Computed values

* orthorhombic FeNi4N (Cmmm, orthorhombic): r²SCAN bulk modulus 199 GPa
* KNaMgSnSe4 (C2/c): r²SCAN+rVV10 shear modulus 11 GPa, Young's modulus 28 GPa
* cubic ordered Cs0.875Li0.125Ge (Pa-3, cubic): r²SCAN density 4.03 g/cm³, cohesive energy 2.68 eV/atom
* tetragonal Pb2CuBS4 (100) surface (I-4, tetragonal): r²SCAN surface energy 0.11 J/m2
* tetragonal La6Pt4Sn3 (I4/mcm, tetragonal): r²SCAN energy of formation -1.10 eV/atom
* monoclinic Pb(CO3)2 (P21/c, monoclinic): the RPA on the rivals' mixture (on r²SCAN's orbitals) energy above the rivals' mixture by the RPA 132 meV per atom
* triclinic Li16Zn8Al16Se39 (P1, triclinic): r²SCAN+rVV10 energy of formation -1.12 eV/atom
* Be32NiTe32 (R3m), interstitial H: r²SCAN, against HSE06's band edges defect's donor level, below the conduction-band bottom 1.22 eV, defect's acceptor level, above the valence-band top 0.87 eV, defect's deepest level, from the nearer band edge 0.87 eV, formation energy of interstitial H⁺ at the valence-band top 1.03 eV